DFT results

formula  symmetry  system  method  result
tetragonal Au5Hf3(110)  No. 123  9.9 Å thick  GGA-PBEsol  average DOS within approximately ±0.2 eV of the Fermi level 0.519 states/eV per atom
Rb2LaBiSe4  P2/m  neutral Rb-on-La antisite, 32-atom cell, from the pure elements  MACE-MPA-0 (machine-learned potential)  formation energy 4.76 eV